DFT results

At the DFT (r2SCAN) level, tetragonal Li<sub>3</sub>ClF<sub>2</sub> (I4/mmm, tetragonal) shows a volume per atom of 11 Å³ per atom.
At the r2SCAN, of the electrons alone, at long wavelengths level, trigonal KBaScF<sub>6</sub> (P3, trigonal) shows a n of 1.530 and a refractive index anisotropy (Δn) of 0.025.
At the r2SCAN+rVV10 level, Bi₂ZnSr (I4/mmm) shows a D<sub>calc</sub> of 8.10 g/cm^3, a signed distance to the hull of all other phases (positive above) of 18 meV/atom, an E<sub>coh</sub> of 2.72 eV atom⁻¹ and a D(E<sub>F</sub>) of 0.16 per eV per atom.
At the DFT (r2SCAN) level, orthorhombic LaCr<sub>2</sub>B<sub>6</sub> (Immm, orthorhombic) shows a D<sub>calc</sub> of 5.88 g/cm^3 and a D(E<sub>F</sub>) of 0.39 per eV per atom.